DFT results

DFT-PBE predicts that Ga2AlP2As [P3m1] has a theoretical density of 3.857 g/cm3, an average distance from each atom to its closest neighbor of 2.401 Å, a cell parameter a of 3.949 Å, a length of lattice vector c of 9.669 Å and a ⟨d⟩ from the Ga site to its 4 NNs of 2.428 Å.